With rev-vdW-DF2, we obtain for the band of the Ga-N stretch of NH2 bonded to Ga (mixed with the torsion of NH2 bonded to Ga; motion of the slab's own bonds; 10 modes per cell) on GaN(0001) with 0.75 ML NH₂ and 0.25 ML NH₃ on the top-layer Ga atoms (cell area 1.0 nm²) (remark: the slab has an unscreened polarization field) a harmonic wavenumber (intensity-weighted mean) of 542 cm-1.
Calculations on the band of the Ge-N stretch of NH2 bonded to Ge (mixed with the wag of NH2 bonded to Ge; the lower in wavenumber of 2 such; one mode per cell) at the reacting site after the step NH3(g) → NH2* + H* (at the two atoms of one dimer (bare Ge and bare Ge)) on otherwise H-covered Si(001)-2×1 (2.4 nm² cell) with rev-vdW-DF2 (remark: the product may have lower forms) yield a harmonic wavenumber of 502 cm-1.
Calculations on the band of the rock of CH3 bonded to N (mixed with the rock of CH3 bonded to C; the lower in wavenumber of 2 such; 5 modes per cell) at the reacting site after the step N-H* + Hf(NEtMe)4 → N-Hf(NEtMe)3* + HNEtMe on α-cristobalite SiO2(101) with 4.9 NH2 per nm² (1.6 nm² cell) with PBEsol (remark: such values missed their lab check in r2SCAN+rVV10; one of several forms of this termination; the product may have lower forms) yield a harmonic wavenumber (intensity-weighted mean) of 1062 cm-1.
With PBEsol at r2SCAN's lattice, we obtain for the carbon–hydrogen complex (Cᵢ–Hᵢ) in 4H-SiC (4H polytype, charge -1, C1 symmetry, local vibrational mode: the 3rd highest of 7 found about its light atoms, an asymmetric C-C-Si stretch) (remark: further local modes may be missing) a harmonic wavenumber of 1331 cm-1.